A neutral missing Fe atom (v<sub>Fe</sub>) (site 1 of 3) in Ni<sub>3</sub>Pt<sub>2</sub>Fe<sub>3</sub> (space group Pmmm, no. 47) (32-atom cell) was studied in r²SCAN, where its mean outward relaxation of the nearest neighbours around the defect equals -0.034 Å and its maximum atomic displacement in the host lattice equals 0.108 Å.

A neutral missing Al atom (v<sub>Al</sub>) (site 1 of 7) in Al<sub>7</sub>P<sub>4</sub>As<sub>3</sub> (space group Cm, no. 8) (42-atom cell) was studied in HSE, where its mean outward relaxation of the nearest neighbours around the defect equals -0.020 Å and its maximum atomic displacement in the host lattice equals 0.126 Å.